1. orthorhombic In$_{2}$CaTe$_{4}$ (Cccm): DFT (r2SCAN) cell parameter a 7.213 Å, b-axis lattice constant 11.62 Å, cell parameter along the c axis 11.65 Å, ρ 5.306 g/cm³, mean nearest-neighbor separation 2.888 Å
2. triclinic Cs$_{2}$S$_{2}$O$_{5}$ (P1): DFT-PBEsol (remark: doubtful) cell parameter a 5.310 Å
3. orthorhombic AlSc$_{2}$N$_{3}$ (Immm), uniaxial strain ∥ [010]: +1.2%: hybrid DFT (HSE06) cell parameter a 3.058 Å, b-axis lattice constant 4.486 Å, cell parameter along the c axis 9.159 Å, ρ 4.200 g/cm³, mean nearest-neighbor separation 2.122 Å, minimum first-shell coordination distance d$_{min}$ of Al 2.087 Å
4. monoclinic Ag$_{2}$Al$_{2}$Se$_{3}$S (Cm), under an applied pressure of 2 GPa: DFT (r2SCAN) cell parameter a 15.09 Å, b-axis lattice constant 3.663 Å, cell parameter along the c axis 6.256 Å, ρ 5.586 g/cm³, mean nearest-neighbor separation 2.473 Å, average nearest-neighbor distance at the 6-coordinate Al site 2.515 Å
5. SrCaIr4Ge4 (Cmmm), +1.5% biaxial strain in the (001) plane: DFT (r2SCAN) cell parameter a 5.999 Å, b-axis lattice constant 10.72 Å, cell parameter along the c axis 5.873 Å, ρ 10.44 g/cm³, mean nearest-neighbor separation 2.620 Å, minimum first-shell coordination distance d$_{min}$ of Ge 2.463 Å
6. Ti2VCu (P42/mmc): DFT (r2SCAN) cell parameter a 4.875 Å, cell parameter along the c axis 4.837 Å, ρ 6.072 g/cm³, mean nearest-neighbor separation 2.475 Å, avg. distance from Ti to its 14 NNs 2.828 Å
7. tetragonal CuRh$_{2}$ScB (P4/mmm): DFT (r2SCAN) cell parameter a 4.111 Å, cell parameter along the c axis 3.969 Å, ρ 8.050 g/cm³, mean nearest-neighbor separation 2.187 Å, avg. distance from Cu to its 2 NNs 1.984 Å
8. B2 CoTi: DFT (r2SCAN) cell parameter a 2.987 Å, ρ 6.654 g/cm³, mean nearest-neighbor separation 2.587 Å, minimum first-shell coordination distance d$_{min}$ of Ti 2.587 Å, distance from titanium to the furthest atom in its first coordination sphere 2.587 Å [experimental value: a = 2.991 Å (bcc, X-ray diffraction)]